According to r²SCAN + SOC, C10H12N2O6SZn (C2/c) has a r2SCAN E_g w/ SOC of 3.26 eV.
At the r²SCAN level, orthorhombic Cu2TiS4 (Imma, no. 74) shows a shortest Cu–S distance of 2.26 angstrom and a shortest Ti–S distance of 2.37 angstrom.
According to r²SCAN, trigonal Ca9In3N2 (P-3m1, no. 164) has a net spin moment of 0.00 μB per atom.
At the r²SCAN level, GdPd2Au3 (Imm2) shows a density of states at the Fermi level with spin-orbit coupling of 0.22 per eV per atom.
According to r²SCAN, orthorhombic La6AuSi2 (Immm, no. 71) has a calculated E_g^SOC of 0.00 eV.
According to r²SCAN, tetragonal IrCuSn4 (I4_1/amd, no. 141) has an average interband ε₂ between 800 and 2500 nm of 42.
According to r²SCAN, monoclinic V2Cu (P2_1/m, no. 11) has a 3d-projected electron count per V site in the occupied bands of 4.0, a centre of gravity of the occupied V 3d states with respect to the Fermi energy of -1.60 eV, a 3d-projected electron count per Cu site in the occupied bands of 9.7 and a centre of gravity of the occupied Cu 3d states with respect to the Fermi energy of -3.52 eV.
At the r²SCAN + SOC level, Cs2ZnMnF6 (Fm-3m) shows a magnetocrystalline anisotropy constant of -0.030 MJ/m³ and a MCA energy of -0.030 meV per magnetic atom.
At the r²SCAN level, tetragonal Y2IrAl4Ge2 (I4/mmm, no. 139) shows a ΔH_f of -0.86 eV per atom.
At the r²SCAN+rVV10 level, tetragonal Cs2TeI2Cl4 (I4/mmm, no. 139) shows a calculated direct band gap with SOC of 1.91 eV.
At the r²SCAN level, tetragonal Mg3In5 (I4/mmm, no. 139) shows an absorption cross section per particle volume (C_abs/V) for a small sphere immersed in water, 400 to 700 nm of 4.7 μm²/μm³ and an absorption cross section per particle volume (C_abs/V) for a small sphere immersed in water, 700 to 1350 nm of 1.4 μm²/μm³.
At the r²SCAN+rVV10 level, GeTeCl2 (Pnna) shows an E_above_hull of 36 meV per atom, an atomization energy per atom of 3.00 eV per atom, a density of 3.56 g/cm^3 and a heat of formation with spin-orbit effects included of -0.703 eV per atom.